Calculated properties

At the ωB97M-V/SMD//B3LYP-D4 with no outer waters level, [Sb(C₆H₆O₇)(OH)]⁰(aq) (distorted seesaw, singlet, ligand bound by 1 alcohol O and 2 carboxyl O, protonated at carboxyl O ×2; ligand, in any protonation state: citrate) shows a Wiberg bond order from Sb to the ligand's alcohol O of 0.65, a lowest Wiberg bond index (WBI) among the Sb–carboxyl O bonds of 0.07, a highest Sb–O(carboxyl) Wiberg bond order of 0.53 and a Wiberg bond index (WBI) between Sb and the hydroxo ligand of 0.76.